Simulation summary

When NaAlSiS4 (space group I-4) (on the lattice of AgAlSiS4) is calculated with PBEsol+D3(BJ) (remark: doubtful), the hole mass (harmonic mean over directions) is 1.801 m_e. We ran PBEsol+D3 on C8H14O4 (space group P1, #1) (under 2 GPa) (remark: doubtful) and found that its hole mass (harmonic mean over directions) is 3.098 m_e. When FeCu2Al4 (space group R3m, #160) is calculated with DFT-PBEsol, the volume is 13.6 Å³ per atom. We ran DFT (r2SCAN) on ordered Hf0.5Zr0.25Ti0.25O2 (space group P-42m, #111) ((001)-plane biaxial strain: -0.5%) and found that its volume is 10.6 Å³ per atom. We ran hybrid DFT (HSE06) on ordered Ba0.5Sr0.5Se0.75Te0.25 (space group Pmmm, #47) ((001)-plane biaxial strain: -2%) and found that its lattice constant a is 4.566 Å, its lattice constant b is 6.420 Å, its lattice constant c is 9.478 Å, its density is 4.867 g/cm³, its mean distance to the nearest neighbour is 3.208 Å and its shortest distance from Ba to its first shell of neighbours is 3.204 Å. We ran mBEEF on PuNi5 (space group P6/mmm, #191) ((0001)-plane biaxial strain: +0.5%) and found that its density of states within about 0.2 eV of the Fermi level is 1.890 states/eV per atom, its spin polarisation near the Fermi level is 46.80 % and its largest spin moment on one atom is 4.939 μB. We ran PET-OMat-S (machine-learned potential) on ScRuCuSn (space group F-43m) (on the lattice of ScCoCuSn) and found that its shear modulus (Hill average) is 34.06 GPa, its Young's modulus (Hill average) is 95.79 GPa, its elastic constant C11 is 181.5 GPa, its elastic constant C12 is 165.0 GPa, its elastic constant C44 is 78.32 GPa and its Poisson's ratio (Hill average) is 0.406. We ran hybrid DFT (HSE06) on Ca2Ta3O8 (space group C2/m, #12) and found that its calculated band gap is 0.00 eV.